Calculated properties

According to HSE06, La3Au3Bi4(211) [No. 220] (Bi-terminated, with La beneath, from the bulk band edges) has an ionisation energy of 4.2 eV.
According to r2SCAN, the (0001) surface of Mg2SiO4 [P-3m1] (ending in half a plane of Mg over O, from the bulk band edges) has an ionisation energy of 4.5 eV.
At the HSE06 level, the (11-20) surface of LiNbO3-type ZnTiO3 [R3c] (ending in half a plane of O over half a plane of O and O, from the bulk band edges) shows an ionisation energy of 7.6 eV.
According to HSE06, the (110) surface of Pb2MgTeO6 [Fm-3m] (ending in 2 O over Pb2MgTeO2, from the bulk band edges) has an ionisation energy of 7.0 eV.
According to r2SCAN, ordered Hg0.5Cd0.5O(11-20) [No. 166] (HgCdO2-terminated, with HgCdO2 beneath, from the bulk band edges) has an ionisation energy of 5.3 eV.
At the r²SCAN+U level, CaV3O7(100) [No. 62] (Ca-terminated, with 2 O, O and 2 V beneath, from the bulk band edges) shows an ionisation energy of 3.3 eV.
According to HSE06, Tm2O3(110) [No. 206] (Tm-terminated, with 3 O beneath, from the bulk band edges) (remark: 4f levels left out) has an ionisation energy of 5.9 eV.
According to r2SCAN, the (010) surface of BaSr3Zr4O12 [Pm] (ending in O over O and 2 Zr, from the bulk band edges) has an ionisation energy of 5.8 eV.